## bare Mo(110), C atom (bonded to 3 H and Al) of intact adsorbed AlMe2(OiPr), coverage 0.89 per nm²
r2SCAN+rVV10 results
remark: at best metastable, as a reacted form is lower
minimum C–H bond length: 1.09 Å
largest bond length d(C–H): 1.10 Å
d(C–Al): 1.97 Å
perpendicular height above the outermost heavy atom of the adsorbate-free substrate: 3.9 Å

## clean monoclinic HfO2(-111) surface, C atom (in C4H12NSi; bonded to 3 H and C; one of 3 alike) of reacted SiH2(NHtBu)2 (split into C4H12NSi (on Hf and O) and C4H10N (on Hf)), coverage 0.76 per nm²
r2SCAN+rVV10 results
remark: other products may be lower
minimum C–H bond length: 1.09 Å
largest bond length d(C–H): 1.10 Å
C–C bond length: 1.53 Å
perpendicular height above the outermost heavy atom of the adsorbate-free substrate: 1.9 Å